DFT results

PBEsol ΔSCF on r²SCAN+rVV10 geometries gives a surface Ir atom (bonded to 9 Ir, and to Ti of the adsorbate; level with the adsorbate-free surface's top heavy atom) beside intact adsorbed Ti(OMe)4 on pristine Ir(111) (θ = 0.98 nm⁻²) (remark: its lab check passed, but had no case like this) a BE(Ir 4f7/2) relative to the Fermi edge with single-line experimental calibration of 60.41 eV and an Ir 4f7/2 chemical shift referenced to the substrate's own Ir 4f7/2 line of -0.40 eV.